DFT results

Calculations on a bromine-on-sulfur substitution (site 2 of 2) in SeS (selenium monosulfide) (P212121) (substitution level 1/16) with DFT-LDA yield a net spin magnetization integrated over the cell of 1 μB and a highest spin moment of any atom of 0.561 μB. With GGA-PBEsol, we obtain for a neutral Ge vacancy in La6SiGe2Se3 (C2/m) (36-atom cell) (remark: doubtful) a net spin magnetization integrated over the cell of 0.462 μB and a highest spin moment of any atom of 0.019 μB. Calculations on a gallium-on-germanium substitution in GeSi4C4Sn (I-4) (substitution level 1/4) with mTASK yield a net spin magnetization integrated over the cell of 1 μB and a highest spin moment of any atom of 0.175 μB. Calculations on a silver-on-cadmium substitution in MgCd2O3 (Cmc21) (substitution level 1/12) with DFT-LDA yield a net spin magnetization integrated over the cell of 1 μB and a highest spin moment of any atom of 0.347 μB.